Al4CuFe3 (P4/mmm)
functional: r2SCAN
main component Vzz of the EFG tensor at Cu: -2.60 ×10²¹ V/m²
Cu-site field-gradient asymmetry parameter: 0.00
absolute value of eQV_zz/h at the copper nucleus: 13.8 MHz
highest Cu NQR frequency: 6.92 MHz

TiZrC (C2/m)
functional: r2SCAN
electronic density of states at the Fermi level N(EF): 0.64 per eV per atom

Y4Au10Cd3 (Cmce)
functional: r2SCAN
electronic density of states at the Fermi level N(EF): 0.43 per eV per atom

Ga2ZnCu5 (P4/mmm)
functional: r2SCAN
R at λ = 450 nm: 55 %
R at λ = 550 nm: 48 %
R at λ = 633 nm: 42 %
R at λ = 650 nm: 59 %

NbTi3AlCa5Si5O25 (P-1)
functional: r2SCAN
formation energy from the elements: -3.28 eV atom⁻¹

ordered Mg0.5Zn0.5SiP2 (I-4)
functional: r2SCAN
bandgap (r2SCAN, SOC not included): 1.60 eV

Bi2TeSe2 (R3m)
functional: r2SCAN+rVV10
m*_DOS (electrons): 0.19 mₑ
conduction band effective density of states Nc at 300 K: 2.1e+18 per cm³
spacing of the two lowest CBs: 0.83 eV
mh*: 0.37 mₑ
mdh*: 0.37 mₑ
valence-band effective DOS at 300 K: 5.7e+18 per cm³

WP4O12 (C2/c)
functional: r2SCAN+U
hole effective mass at 2° from the a axis: 14 mₑ
mh* (∥ b): 27 mₑ

RhNb (Pmma)
functional: r2SCAN
400–700 nm absorption cross section per volume of a sphere in water in the small-particle limit: 10 μm²/μm³
700–1350 nm absorption cross section per volume of a sphere in water in the small-particle limit: 3.9 μm²/μm³

CdCN3H6Br3 (C2/c)
functional: r2SCAN+rVV10 shifted to the HSE06 gap
absorption threshold for vertical transitions at α = 1 μm⁻¹: 4.60 eV
computed energy difference ΔE (absorption onset minus band gap): 0.12 eV
absorption threshold for vertical transitions at α = 10 μm⁻¹: 5.18 eV
α_direct at λ = 589 nm: 0.00 per μm
maximum theoretical PV efficiency for a 0.5-micrometer-thick absorber (direct absorption only): 0.0 %

SrBeAsH (P3m1)
functional: r2SCAN
hull distance: 0.0 meV per atom
cohesive energy (E_coh): 3.56 eV atom⁻¹
D_calc: 4.38 g cm⁻³

CrCaCs2Br6 (C2/m)
functional: r2SCAN+U+rVV10
closest Cr–Br contact distance: 2.58 Å
closest Ca–Br contact distance: 2.84 Å
closest Cs–Br contact distance: 3.76 Å